First-principles data

Crystal; Symmetry; measured; Method; Remark; Enthalpy of formation [eV/atom]
TiNb₃CN₃; No. 221; -; rMS-RPBEl; -; -0.96
Ga5AlAs4Bi2; P3m1; -; revTPSS; doubtful: it includes the strain energy of another functional's geometry; -0.12
CsRbIBr; Imm2; -; DFT-r2SCAN; -; -1.95
InGa₃P₂As₂; No. 160; -; DFT-HSE06; -; -0.41
Sr₂PdZn; No. 160; -; MACE-MPA-0 (machine-learned potential); -; -0.47
RbAsSe₃; No. 71; -; DFT-r2SCAN; -; -0.53
In4BAs3Sb2; Cm; -; DFT-HSE06; -; -0.11
Ag2GeSiS4; Fmm2; -; DFT-PBEsol; -; -0.34
Sc₃RhGa₂; No. 123; -; optB88-vdW; doubtful: it includes the strain energy of another functional's geometry; -0.77
LaPt; No. 63; formation enthalpy -199 kJ/mol, or -1.03 eV/atom (298 K, high temperature calorimetry); optB88-vdW; doubtful: it includes the strain energy of another functional's geometry; -1.26
YCuAl; No. 189; -; DFT-PBEsol; -; -0.47
In2AlGaS4; I-42m; -; BEEF-vdW; -; -0.76